When an ordered alloy with Si on 1 of 16 Ge sites in Ge (Fd-3m) (neutral Ge15Si cell of symmetry F-43m, in shear on (111) along [11-2], other stresses relaxed) is calculated with r2SCAN, the d(Ge–Ge) (most elongated Ge–Ge bond, shear strain γ = 0%) is 2.462 Å, the d(Ge–Ge) (most elongated Ge–Ge bond, shear strain γ = 1.4%) is 2.466 Å, the d(Ge–Ge) (most elongated Ge–Ge bond, shear strain γ = 3.5%) is 2.472 Å, the d(Ge–Ge) (most elongated Ge–Ge bond, shear strain γ = 7%) is 2.482 Å, the d(Ge–Ge) (most elongated Ge–Ge bond, shear strain γ = 10.5%) is 2.492 Å and the d(Ge–Ge) (most elongated Ge–Ge bond, shear strain γ = 14%) is 2.503 Å.
We ran PBEsol on the band of the umbrella of CH3 bonded to N (mixed with the antisymmetric deformation of CH3 bonded to N; 6 modes per cell) at the reacting site after the step La-O-H* + Hf(NMe2)4 → La-O-Hf(NMe2)3* + HNMe2 (earlier: LaCp3 binds at O-H and loses Cp as CpH, then H2O replaces the grafted group's Cp with OH, releasing CpH (twice)) on α-cristobalite SiO₂(101) surface with 4.9 single silanol groups per nm² (1.6 nm² cell) (remark: such values missed their lab check in r2SCAN+rVV10; another conformer than in r2SCAN+rVV10; other bonds also changed, which the equation doesn't show; the product may have lower forms) and found that its intensity-weighted band center in the harmonic approximation is 1387 cm^-1.
We ran r2SCAN+rVV10//rev-vdW-DF2 on H₂O on the (111) surface of rhodium precovered with 3.0 PF₃ species per nm² (1.01 nm² cell) (remark: the same calculation in rev-vdW-DF2 missed its lab check on clean surfaces; the slab's lower magnetic state isn't used) and found that its E_ads (negative if bound) is -0.73 eV and its adsorption energy relative to that on the clean surface (positive = destabilized) is -0.08 eV.
We ran ωB97M-V/C-PCM//B3LYP-D4 on the aqueous cleavage of the Si-Si bond of SiF2-Si on an edge of a ten-atom cage cut from silicon and capped with H, as on a (100) face (a cluster model of silicon) by acid hydrolysis with H3O⁺ (3 further explicit waters, etchant at 1 mol/L, an alternative to the lowest path found, associative path) (remark: this method missed its lab check; rough, as a constrained structure stands in for a saddle; probably too high, as the hydronium must stay beside the bond) and found that its Δ‡G at 25 °C (greatest increase from the reactants or any preceding local minimum) is 166.6 kJ/mol.
We ran harmonic transition-state theory on r2SCAN+rVV10//rev-vdW-DF2 on dissociation of adsorbed AlH(CH₃)₂ into Al(CH₃)₂* and H* on the Al/Ni-terminated (110) surface of NiAl at a Cp precoverage of 3.7 nm⁻² (1.64 nm² cell) (remark: the same calculation in rev-vdW-DF2 missed its lab check on clean surfaces' barriers; the layer rearranges into a higher form than its reference, and a lower one may exist) and found that its log10 kf(200 °C) in s⁻¹ is 9.9, its log10 kf(300 °C) in s⁻¹ is 10.5 and its log10 kf(400 °C) in s⁻¹ is 11.0.
When magnesium substituting for hafnium (MgHf) in hafnium nitride (HfN) (Fm-3m) is calculated with PBEsol on r2SCAN geometries (remark: not checked against measurements), the solution energy of Mg relative to bulk Mg and bulk Hf is 1.04 eV.
When the gas-phase adduct of CuCl with HBr preceding protonolysis to CuBr and HCl (singlet) is calculated with PW6B95-D3(BJ)//ωB97X-D3(BJ) (remark: not checked against measurements), the H(298 K) − ΣH(free reactants, 298 K) is -81.9 kJ/mol.
We ran transition-state theory with Eckart tunneling on ωB97M-V//ωB97X-D3(BJ) on the reaction of SiH₂IOCH₃ with CH₃OH to form SiH₂(OCH₃)₂ and HI in the gas phase (remark: this method missed its lab check on rates) and found that its log10 of the high-pressure-limit rate constant (cm³ molecule⁻¹ s⁻¹) at 100 °C is -20.4, its log10 of the high-pressure-limit rate constant (cm³ molecule⁻¹ s⁻¹) at 200 °C is -19.3, its log10 of the high-pressure-limit rate constant (cm³ molecule⁻¹ s⁻¹) at 300 °C is -18.5 and its log10 of the high-pressure-limit rate constant (cm³ molecule⁻¹ s⁻¹) at 400 °C is -17.9.
We ran HSE06 on the manganese–boron complex (MnGa–BGa) in wurtzite GaN (charge +2, spin 1, about Cs symmetry, nucleus: B with 3 N at 1.53 Å, part of the defect, 3.64 Å from the atom with the most spin) and found that its boron-11 quadrupole coupling constant (QCC) is 3.64 MHz, its nuclear quadrupole coupling asymmetry η is 0.00, its spin density integrated over the atom's Voronoi cell is 0.002 electrons and its net p-electron spin within the atom's projector augmented-wave sphere is 0.001 electrons.
When the ligand redistribution AlH(C₂H₅)(CH₃)(g) + Zn(C₂H₅)₂(g) → AlH(C₂H₅)₂(g) + Zn(C₂H₅)(CH₃)(g) is calculated with ωB97M-V//ωB97X-D3(BJ) (remark: not checked against measurements), the enthalpy change of the reaction at 298 K is -2.9 kJ/mol, the Gibbs free energy of the products relative to the reactants at 100 °C and 1 bar is -0.7 kJ/mol, the Gibbs free energy of the products relative to the reactants at 200 °C and 1 bar is -0.1 kJ/mol, the Gibbs free energy of the products relative to the reactants at 300 °C and 1 bar is 0.4 kJ/mol and the Gibbs free energy of the products relative to the reactants at 400 °C and 1 bar is 1.0 kJ/mol.
We ran transition-state theory on RPBE with r2SCAN+rVV10's prefactor on isolated Ti(ads) on biaxially strained Mo(110) (ε = −1.5%, compressive) (remark: not checked against measurements) and found that its jump rate per path along the easiest diffusion direction at 25 °C is 1e+07 s⁻¹, its jump rate per path along the easiest diffusion direction at 100 °C is 1.3e+08 s⁻¹, its jump rate per path along the easiest diffusion direction at 250 °C is 2.4e+09 s⁻¹ and its jump rate per path along the easiest diffusion direction at 400 °C is 1.2e+10 s⁻¹.
We ran LDA on tetragonal HfO₂:Al,Nb (P42/nmc, 6.25% Al and 6.25% Nb relative to all cations) (clamped to the polar phase's (001) plane at 0% biaxial strain, in its own lowest orientation, one quasi-random Hf28Al2Nb2O64 cell) (remark: the same calculation in r2SCAN+rVV10 missed its lab check; the tetragonal cell is distorted, and is tetragonal only on average) and found that its film energy relative to the polar orthorhombic phase (Pca2_1) film is 35.2 meV per formula unit.
We ran PBEsol on Ag3Sn (Pmmn) (D0a structure, axes b < c < a, in shear on (001) along [010], other stresses relaxed) and found that its true shear stress at a shear strain of 13% is 2.74 GPa, its true shear stress at a shear strain of 14% is 2.60 GPa and its true shear stress at a shear strain of 17.5% is -0.70 GPa.
When the reaction SnCl2(g) + H* → SnHCl2* (insertion in a surface bond) at a surface Sn atom next to Ge on H-covered Ge(001)-2×1 (2.56 nm² cell) is calculated with RPBE//r2SCAN+rVV10 (remark: not checked against measurements), the adsorption energy before reaction, E(adsorbed) − E(separated) is 0.15 eV and the reaction energy from separated reactants to product is -0.03 eV.
We ran HSE06 on the hydrogen–yttrium complex (Hᵢ–Y_Hf) in monoclinic HfO₂ (P2₁/c) (charge +1, spin 1/2, about C1 symmetry, nucleus: Hf with 7 O at 2.06 to 2.19 Å, 2.17 Å from the atom with the most spin) (remark: the isotropic part lacks core polarization) and found that its isotropic hyperfine coupling constant of ¹⁷⁷Hf is -16.8 MHz and its axial part (A∥ − A_iso)/2 of the ¹⁷⁷Hf hyperfine tensor is -0.67 MHz.
When the lanthanum–fluorine complex (LaZr–FO) in baddeleyite (ZrO₂) (charge 0, on the O site with 3 Zr at 2.05 to 2.16 Å, atom: Zr with 6 O at 2.06 to 2.18 Å and 1 F at 2.19 Å, 2.2 Å from the defect) is calculated with HSE06 ΔSCF on r2SCAN geometries (remark: such values missed their lab check, which had only other elements), the binding-energy shift of the Zr 3d photoemission peak from its position in the defect-free material is 0.32 eV.
When one Ar atom in amorphous WO3 (at one cell's bottleneck, centred 3.4 Å from the nearest atom of the undisturbed glass, closest contact Ar to O 3.40 Å, at the transition state) is calculated with r2SCAN+rVV10 (remark: a learned potential made the glass; its cells are open ones, with large voids; one of the path's saddles is unconfirmed, so the barrier may be too low), the largest harmonic wavenumber of the guest species with the host immobilized is 30 cm^-1.
When the vacancy–fluorine complex (VO–FO) in zircon (ZrSiO₄) (charge +3, atom: Zr with 7 O at 2.10 to 2.29 Å and 1 F at 2.22 Å, 2.2 Å from the defect) is calculated with r2SCAN ΔSCF (remark: such values missed their lab check, which had only other elements), the binding-energy shift of the Zr 3d photoemission peak from its position in the defect-free material is 0.89 eV, the initial-state component of the zirconium 3d XPS chemical shift, referenced to the defect-free host is 0.79 eV and the final-state relaxation contribution to the Zr 3d BE shift from the perfect-lattice value is 0.10 eV.
When the gas-phase dissociative electron attachment e⁻ + Hf(vinyl)(NMe2)3 → Hf(NMe2)3 + C2H3⁻ is calculated with ωB97M-V//ωB97X-D3(BJ) (remark: not checked against measurements), the reaction threshold energy from thermochemistry at 0 K is 3.27 eV.
When an isolated slab of 10 cation layers cut parallel to the (010) plane of β-Ga₂O₃ (space group C2/m) (indexed on a 12.2 × 3.0 × 5.8 Å cell, with 2 × (O replaced by 2 Cl) on each face per 69 Å² cell) is calculated with PBEsol on r2SCAN+rVV10 geometries (remark: not checked against measurements), the surface energy γ (mean of both faces, relative to the crystal and free HCl and H2O at 0 K) is 0.5 J/m², the energy relative to the bulk β (C2/m) phase and free HCl and H2O at 0 K is 115.2 meV per cation, the total-energy change per oxygen atom of the bare film replaced by 2 Cl, with uptake of HCl and release of H₂O (exothermic if negative) is -1.786 eV and the vacuum-level difference ΔE_vac between the two sides (absolute value) is 0.00 eV.
When Se-substituted polar orthorhombic HfO₂ (Pca2_1) with Se on 1.56% of the anion sites (stress-free, Hf32O63Se cell, uniform polarization reversal through the tetragonal structure) is calculated with r2SCAN (remark: the same calculation in r2SCAN+rVV10 missed its lab check; the tetragonal structure is no minimum here, so the path may pass by others; real films switch at far lower fields), the intrinsic coercive field from the maximum slope of the switching path, forward is 14.7 MV/cm and the intrinsic Ec from the steepest slope of the path (backward) is 14.8 MV/cm.
We ran ωB97M-V/C-PCM//B3LYP-D4 on the aqueous cleavage of the Si-H bond of SiH2(NH2)-H (a cluster model of hydrogen-rich nitride or polysilazane) by OH⁻ (3 further explicit waters, etchant at 1 mol/L, associative path) (remark: this method missed its lab check; the change with temperature is unreliable) and found that its log10 of the pseudo-first-order Eyring rate constant per bond in s⁻¹ at 80 °C and 1 mol/L etchant is 4.9.
We ran optB88-vdW on rev-vdW-DF2 geometries on an ordered monolayer of the carboxylic acid C13H10O2 (R-COOH → RCOO* + ½ H2, R = biphenyl-4-yl) on clean (110) facet of RuAl (3.99 molecules per nm², 2 per cell) (remark: not checked against measurements; r2SCAN+rVV10's magnetism here may be an artefact) and found that its SAM formation energy per molecule vs the unfunctionalized surface and gas-phase precursor (negative if exothermic) is -2.29 eV.
We ran ωB97X-D3(BJ) on the gas-phase abstraction WH2Cp2 + O → WHCp2 + OH and found that its bond length r(W–H) (reactant 1, reacting bond) is 1.70 Å, its Mayer bond order of the reacting W-H bond in the first reactant is 0.90 and its first reactant's Hirshfeld charge on tungsten is 0.17 e.
We ran r2SCAN+rVV10//rev-vdW-DF2 on SiHI₂ on Si-terminated Mo₃Si(110) with 8.9 Cl atoms per nm² preadsorbed (1.35 nm² cell) (remark: the same calculation in rev-vdW-DF2 missed its lab check on clean surfaces; the surface itself rearranges) and found that its formation energy taking HI(g), SiH₄(g) and H₂(g) as reference states is -0.69 eV.
When the gas-phase reaction Hf(CH3)2Cp2 + Si(NH2)4 → Hf(CH3)2(NH2)Cp + Si(NH2)3(cyclo[CHCHCHCHCH]) (second reactant: a molecular model of an amino group; surface modeled: silicon nitride) is calculated with ωB97M-V//ωB97X-D3(BJ) (remark: another of the model's groups binds in the highest saddle, which may lie too low), the ratio of the Eckart tunneling-corrected to the uncorrected rate constant for the highest TS at 100 °C is 1, the ratio of the Eckart tunneling-corrected to the uncorrected rate constant for the highest TS at 200 °C is 1, the ratio of the Eckart tunneling-corrected to the uncorrected rate constant for the highest TS at 300 °C is 1 and the ratio of the Eckart tunneling-corrected to the uncorrected rate constant for the highest TS at 400 °C is 1.
We ran r2SCAN+rVV10//rev-vdW-DF2 on solid Tl(C12H28NP2S2) (C12H28NP2S2 has SMILES CC(C)P(=S)(N=P([S-])(C(C)C)C(C)C)C(C)C) (molecular crystal, space group P-1, 2 formula units per primitive cell) (remark: the same calculation in rev-vdW-DF2 missed its lab check on differences between like compounds; melting and decomposition are ignored; the crystal's vibrations may need more k-points) and found that its log10(p_vap/Pa) at 25 °C is -8.8, its log10(p_vap/Pa) at 150 °C is -0.9, its log10(p_vap/Pa) at 200 °C is 1.1, its log10(p_vap/Pa) at 250 °C is 2.6 and its temperature at which the vapour pressure of the solid reaches 1 Torr is 506 K.
When an O dangling bond (backed by three Hf) near the interface of amorphous HfO₂ on monolayer MoS₂ (1.4 Å into the amorphous HfO2 from interface 2, total charge 0, reaction: O-H → bare O + H on a nearby anion) is calculated with r2SCAN+rVV10 + transition-state theory with a kT/h prefactor (remark: one path at one site in one model; not checked against measurements), the common logarithm of the forward rate coefficient in s⁻¹, with zero-point correction, at 125 °C is 9.8, the common logarithm of the forward rate coefficient in s⁻¹, with zero-point correction, at 400 °C is 11.3, the log10 k_−1 (k_−1 in s⁻¹, reverse step, ZPE-corrected) at 125 °C is 9.6 and the log10 k_−1 (k_−1 in s⁻¹, reverse step, ZPE-corrected) at 400 °C is 11.2.
We ran HISS on the fluorine–carbon complex (Fᵢ–Cᵢ) in diamond cubic Si (Fd-3m) (net spin 1 μB at charge 0 and 0 μB at charge -1) (remark: this method missed its lab check) and found that its acceptor ionization energy (0/-) is 0.99 eV and its (0/-) defect level below the bottom of the conduction band is 0.44 eV.
When O ingress at the Si-terminated (112) face of WSi₂ (tetragonal) (the most weakly bound atom of an adsorbed layer of 4.8 O atoms/nm² (4 per cell), with the others left on the surface, from its most stable site up to 2.15 Å deep to that 2.15 to 4.3 Å deep) is calculated with rev-vdW-DF2 (remark: not checked against measurements; a lower route may have been missed), the zero-point-exclusive overall barrier height is 2.39 eV and the zero-point energy (ZPE) contribution to the activation barrier is -0.02 eV.
When an In atom (with a share of the trapped electrons; neighbours O at 2.15, 2.15, 2.20, 2.28 and 2.33 Å; nearest metal In at 2.96 Å; 3.13 Å from the defect) at interstitial H (charge -1; as a hydroxyl; nearest metals Ga at 2.4 Å, In at 2.6 Å, In at 2.7 Å, In at 2.8 Å and In at 2.9 Å) in amorphous In-Ga oxide (In:Ga = 3:1) is calculated with LAK ΔSCF on r2SCAN geometries (remark: not checked against measurements; a learned potential made the glass; metals trap two of the electrons, and in HSE06 such forms are almost never as stable as charge +1; includes a lasting rearrangement of the glass; without the cell's charged background, about 0.2 eV higher per unit of positive charge), the core-electron binding energy shift ΔCEBE of In 3d from the In mean in the defect-free film is -0.55 eV.
We ran r2SCAN+rVV10 on the etch step (*N)(*O)2SiF + HF(g) → (*O)2SiF2 + *NH (HF breaking the Si-N back bond) on a-Si₂N₂O (1.7 NH₂ nm⁻², 3.4 OH nm⁻², 3.4 NH nm⁻²) (at the Si that starts bonded to F at 1.59, O at 1.62, O at 1.62 and N at 1.70 Å, whose 1.70 Å bond breaks, 1.18 nm² cell) (remark: its edge-sharing tetrahedra may be unusually reactive; one patch of a glass that a learned potential made; one site of one small amorphous model; the surface is metastable, as it has a lower form) and found that its d(Si–F) of the new bond in the product is 1.58 Å and its d(N–H) of the new bond in the product is 1.00 Å.